DFT results

The (11-28) surface of CrTe (chromium telluride) (P6_3/mmc, no. 194) was studied in DFT (r2SCAN), where its surface energy equals 0.48 J/m2.
BiRuO4 (bismuth ruthenium oxide) (P-1, no. 2) was studied in hybrid DFT (HSE06), where its net magnetization equals 0.00 μB per atom.
Within DFT (r2SCAN), Ni2Pd6Te (nickel palladium telluride) (Immm, no. 71) is found to have a maximum atomic magnetic moment μ_max of 1.04 μ_B, a magnetic polarization J of 0.22 T, a magnitude of the spin polarization at the Fermi level of 47 % and an energy of the lowest non-ferromagnetic order relative to the ferromagnetic state of 7.1 meV per magnetic atom.
Within DFT (r2SCAN), AgCu2Se2 (silver copper selenide) (Pmma, no. 51) is found to have a crystallographic density D_x of 6.84 g/cm3, a formation energy with respect to competing phases of 35 meV per atom, a crystal binding energy relative to isolated atoms of 3.29 eV atom⁻¹ and a total density of states (TDOS) at E_F of 0.44 per eV per atom.
Within r2SCAN+U, TiV2O6 (titanium vanadium oxide) (P-1, no. 2) is found to have a crystallographic density D_x of 3.89 g/cm3 and a formation energy with respect to competing phases of 8 meV per atom.
Within PBEsol+DMFT at 600 K with U = 4 eV and a fixed double counting, paramagnetic, NiPd (P-6m2) (u: 4.0, double counting: fixed, bands: pbesol, kelvin: 600) is found to have a DMFT spectral gap in the paramagnetic state of 0.0 eV, a correlation-induced mass enhancement calculated with DMFT of 1.63, a Sommerfeld constant per formula unit calculated within DMFT of 35.7 mJ/(mol K²), a maximum single-axis long-lived local moment of the paramagnetic phase from DMFT of 0.48 μ_B and a maximum root-mean-square z component of the instantaneous local moment in DMFT of 1.10 μ_B.
Within DFT (r2SCAN), CrCuMgSnVZn (Cm, no. 8) is found to have an E_f of -0.03 eV atom⁻¹.
Mo7Si5 (P1) was studied in the learned potential PET-MAD, at its own relaxed structure and not DFT's, where its V_0 (MLIP-relaxed structure) equals 14.44 Å³ per atom, its formation energy from a machine learning potential at its own optimized geometries equals -0.223 eV atom⁻¹ and its ΔE_MLIP vs. competing phases (all phases MLIP-relaxed) equals 187 meV per atom.
Within r2SCAN+U, MnO6Si2Sr (I4/m, no. 87) is found to have an E_f of -2.96 eV atom⁻¹.
Within r2SCAN+rVV10, La2CoSb3 (P4/nmm) (remark: the magnetic order is undecided) is found to have a net magnetization of 0.18 μB per atom.
Within DFT (r2SCAN), Fe4CoAl4Si (Pm) is found to have a crystallographic density D_x of 5.90 g/cm3, a formation energy with respect to competing phases of 44 meV per atom, a crystal binding energy relative to isolated atoms of 4.52 eV atom⁻¹ and a total density of states (TDOS) at E_F of 0.19 per eV per atom.
Within r2SCAN+rVV10, Na2AuAs (sodium gold arsenide) (Cmcm, no. 63) is found to have an E_f of -0.56 eV atom⁻¹.
Within hybrid DFT (HSE06), FeOsO4 (iron osmium oxide) (P-42_1m, no. 113) is found to have a calculated energy band gap of 1.33 eV.
The (111) surface of C12H8N4S2 (P21/c) was studied in r2SCAN+rVV10, where its surface energy equals 0.12 J/m2.
Ga2O6SiZn (Aem2, no. 39) was studied in DFT (r2SCAN), where its E_f equals -2.25 eV atom⁻¹.
Within r2SCAN+rVV10, As15In18S4 (R3, no. 146) is found to have a crystallographic density D_x of 5.27 g/cm3, a formation energy with respect to competing phases of 26 meV per atom, a crystal binding energy relative to isolated atoms of 3.27 eV atom⁻¹ and a total density of states (TDOS) at E_F of 0.14 per eV per atom.
Within DFT (r2SCAN), B6K2OSi2 (R-3m, no. 166) is found to have a volume per atom of 12.8 Å³ per atom.
Within r2SCAN+U, ScRhTiO6 (P312) is found to have a K_0 of 183 GPa.
GaP3N6 (C2/c) was studied in r2SCAN+rVV10, where its net magnetization equals 0.00 μB per atom.
Within r2SCAN+rVV10, Al2H4O9Si2 (Cc, no. 9) is found to have a net magnetization of 0.00 μB per atom.
Mg3InN3 (magnesium indium nitride) (P2_1/c, no. 14) was studied in DFT (r2SCAN), where its calculated minimum direct energy gap equals 1.50 eV.
Within r2SCAN+U, AgMnFeO4 (silver manganese iron oxide) (P2/c, no. 13) is found to have a formation energy with respect to competing phases of 49 meV per atom.
Measurements on V2O3 (monoclinic, C2/c) find an optical gap of 0.66 eV (low-temperature insulating phase). Within r2SCAN+U, V2O3 (Ibca) is found to have a calculated minimum direct energy gap of 0.93 eV.
BiSb2Se5 (C2/m) was studied in r2SCAN+rVV10, where its volume per atom equals 29.5 Å³ per atom.
Within DFT (r2SCAN), Ni2Pd5Cu4Au (P-3m1) is found to have a volume per atom of 13.4 Å³ per atom.
ErHfZnSi2 (erbium hafnium zinc silicide) (Pmm2, no. 25) was studied in DFT (r2SCAN), where its E_f equals -0.71 eV atom⁻¹.
The (210) surface of MnAlSi (manganese aluminum silicide) (Pnma, no. 62) (no spin) was studied in DFT (r2SCAN), where its surface energy equals 2.09 J/m2.
Within r2SCAN+rVV10, LaSbTe3 (P2_1/m, no. 11) is found to have a volume per atom of 31.6 Å³ per atom.
Within r2SCAN+rVV10, ZrZnBi2 (P6mm) is found to have a volume per atom of 26.5 Å³ per atom.
Within band alignment (HSE06, as a correction to r2SCAN+rVV10), the (011) surface of Ag2O3Si (P2_12_12_1, no. 19) (against: water) (remark: about 0.8 eV less on a face of like energy) is found to have an E(O₂/H₂O) − E_V (HSE06, pH 7) of 0.73 eV.
C6F12Te2 (P2_1/c, no. 14) was studied in r2SCAN+rVV10, where its crystallographic density D_x equals 3.37 g/cm3, its formation energy with respect to competing phases equals 325 meV per atom and its crystal binding energy relative to isolated atoms equals 4.42 eV atom⁻¹.
Within DFT (r2SCAN), Fe4Ni4N (iron nickel nitride) (I4/mmm, no. 139) is found to have a maximum atomic magnetic moment μ_max of 2.62 μ_B, a magnetic polarization J of 1.63 T, a magnitude of the spin polarization at the Fermi level of 54 % and an energy of the lowest non-ferromagnetic order relative to the ferromagnetic state of 85 meV per magnetic atom.